Crystal	Symmetry	Theory	Result
La8 Pd2 Ru1	C2/m, #12	r2SCAN	nearest-neighbour bond length d(La–Ru) 2.78 angstrom; nearest-neighbour bond length d(La–Pd) 3.02 angstrom
Ni18 Sc6 Si11	Immm, #71	r2SCAN	nearest-neighbour bond length d(Ni–Si) 2.17 angstrom; nearest-neighbour bond length d(Sc–Ni) 2.62 angstrom; nearest-neighbour bond length d(Sc–Si) 2.65 angstrom
Ir1 Ni1 Zr2	Amm2, #38	r2SCAN	nearest-neighbour bond length d(Zr–Ni) 2.71 angstrom; nearest-neighbour bond length d(Zr–Ir) 2.73 angstrom
Cd1 Ge1 P2 Rb1	P-1, #2	r2SCAN+rVV10	nearest-neighbour bond length d(Ge–P) 2.34 angstrom; nearest-neighbour bond length d(Cd–P) 2.54 angstrom; nearest-neighbour bond length d(Rb–P) 3.33 angstrom